DFT results

When Ti3Ni4Ge4 [Immm] (pressure: 3 GPa) is calculated with PBEsol (remark: doubtful: the average over energy may be far from the value at the Fermi level itself, and can even change the other way), the DOS within ~0.4 eV of E_F is 0.590 states/eV per atom.
We ran v2-sregTM on ScAg2O4 [I41/a] (remark: doubtful: the average over energy may be far from the value at the Fermi level itself, and can even change the other way) and found that its DOS within ~0.4 eV of E_F is 0.511 states/eV per atom.
When FeCo4Pt6Cu [Pmm2] is calculated with r2SCAN, the DOS within ~0.4 eV of E_F is 0.706 states/eV per atom, the near-E_F spin polarization is -54.24 % and the highest spin moment of any atom is 3.250 μB.
When Pd3NiSn2Sb6 [R-3] (ε_biax = +1.5% in the (10-10) plane) is calculated with r2SCAN, the DOS within ~0.4 eV of E_F is 0.403 states/eV per atom, the ΔE vs. the undeformed cell is 3.084 meV atom⁻¹ and the average in-plane stress (tensile positive) is 1.437 GPa.
When tin ditelluride (SnTe2) [Pa-3] (initial space group Pbca) is calculated with LDA (remark: doubtful), the DOS within ~0.4 eV of E_F is 0.551 states/eV per atom.
When Y5Nb2O12 [C2/m] is calculated with r2SCAN, the DOS within ~0.4 eV of E_F is 0.081 states/eV per atom.
We ran r2SCAN on FeCoPd4Ni5 [Cm] (ε_biax = -3% in the (001) plane) and found that its DOS within ~0.4 eV of E_F is 0.824 states/eV per atom, its near-E_F spin polarization is -66.05 %, its highest spin moment of any atom is 3.233 μB, its ΔE vs. the undeformed cell is 19.81 meV atom⁻¹ and its average in-plane stress (tensile positive) is -8.565 GPa.
We ran rMS-RPBEl on NbSn4S6Se4 [P3m1] ([11-20]–[1-100] shear strain: +3.6%) and found that its DOS within ~0.4 eV of E_F is 0.172 states/eV per atom.
When W3NbS2Se4Te2 [P3m1] is calculated with HLE17, the DOS within ~0.4 eV of E_F is 0.337 states/eV per atom.
We ran r2SCAN+rVV10 on Nb3W6Mo2 [C2/m] (at the lattice parameters of V3W6Mo2) and found that its DOS within ~0.4 eV of E_F is 0.406 states/eV per atom.
When TaWSSe3 [P-3m1] (at 6 GPa) is calculated with r2SCAN+D3(BJ)-ATM+SOC, the DOS within ~0.4 eV of E_F is 0.311 states/eV per atom.
We ran r2SCAN on Ir5NiSe8 [F-43m] (on the lattice of Co5NiSe8) and found that its DOS within ~0.4 eV of E_F is 0.384 states/eV per atom.
We ran MS-PBEl on Hf2Sn3Te10 [C2/m] and found that its DOS within ~0.4 eV of E_F is 0.442 states/eV per atom.
We ran r2SCAN on ordered Hf2Fe2CoRhAl0.5In1.5 [Fmm2] and found that its DOS within ~0.4 eV of E_F is 0.333 states/eV per atom.
When LuCoAl4 [Cmcm] (at the lattice parameters of LaCoAl4) is calculated with PBEsol+SOC, the DOS within ~0.4 eV of E_F is 0.411 states/eV per atom.
When ZrNbFe2P2 [Pmn21] is calculated with optB88-vdW (remark: doubtful: the average over energy may be far from the value at the Fermi level itself, and can even change the other way), the DOS within ~0.4 eV of E_F is 0.648 states/eV per atom.
We ran r2SCAN on Co2PtAl4 [C2/m] (ordered R-3m structure with 100% unlike-atom pairs) and found that its DOS within ~0.4 eV of E_F is 0.400 states/eV per atom.
We ran LDA on Ti2Co3Ge [P63/mmc] and found that its DOS within ~0.4 eV of E_F is 1.159 states/eV per atom.
We ran PBEsol+D3 on Sr2Mg2ZnCu3Si4 [Cm] and found that its DOS within ~0.4 eV of E_F is 0.395 states/eV per atom.
When ScZr3Co8 [R3m] is calculated with LDA, the DOS within ~0.4 eV of E_F is 1.266 states/eV per atom.
When Ti2Nb3CrN6 [P3m1] is calculated with OFR2, the DOS within ~0.4 eV of E_F is 0.430 states/eV per atom, the near-E_F spin polarization is 0.71 % and the highest spin moment of any atom is 2.357 μB.
When Mn2IrCo2PdGa2 [P4mm] is calculated with r2SCAN, the DOS within ~0.4 eV of E_F is 0.373 states/eV per atom, the near-E_F spin polarization is 7.47 %, the highest spin moment of any atom is 3.720 μB and the energy relative to the P-4m2 ordering is 47.31 meV atom⁻¹.
When Na3Al3Ga2N6 [P-6] is calculated with PBEsol, the DOS within ~0.4 eV of E_F is 0.240 states/eV per atom.
When Sr3CaAg8 [C2] (at 0.5 GPa) is calculated with r2SCAN, the DOS within ~0.4 eV of E_F is 0.372 states/eV per atom.
We ran BEEF-vdW on Co3Au3Sn2 [Pm] and found that its DOS within ~0.4 eV of E_F is 0.970 states/eV per atom and its highest spin moment of any atom is 1.171 μB.
We ran r2SCAN on Sr4Pd8Bi3Sb [Fmm2] (ε_biax = -3% in the (010) plane) and found that its DOS within ~0.4 eV of E_F is 0.446 states/eV per atom, its ΔE vs. the undeformed cell is 13.45 meV atom⁻¹ and its average in-plane stress (tensile positive) is -2.961 GPa.
We ran rVV10 on NbVS2Se2 [P-3m1] (AFM stacking of FM (0001) layers) and found that its DOS within ~0.4 eV of E_F is 0.622 states/eV per atom, its highest spin moment of any atom is 0.788 μB and its energy relative to the ferromagnetically initialized configuration is -3.87 meV per V atom.
When VMo2Si3C6 [P3m1] (under uniaxial strain of +3% in the [1-100] direction) is calculated with HSE06, the DOS within ~0.4 eV of E_F is 0.197 states/eV per atom.
When Cr4SiN3 [P63/mmc] (on the lattice of Cr4AlN3) is calculated with PBEsol, the DOS within ~0.4 eV of E_F is 0.947 states/eV per atom, the near-E_F spin polarization is 21.54 % and the highest spin moment of any atom is 2.134 μB.
When W6AgSe8 [R-3] is calculated with HSE06, the DOS within ~0.4 eV of E_F is 0.364 states/eV per atom.
When FeRh2Al [P4/mmm] (FM configuration) is calculated with PBEsol, the DOS within ~0.4 eV of E_F is 0.667 states/eV per atom, the near-E_F spin polarization is -66.48 % and the highest spin moment of any atom is 3.114 μB.
When ordered Hf2.5Zr0.5Se4 [P1] (under uniaxial strain of +1% in the [001] direction) is calculated with WC, the DOS within ~0.4 eV of E_F is 0.515 states/eV per atom.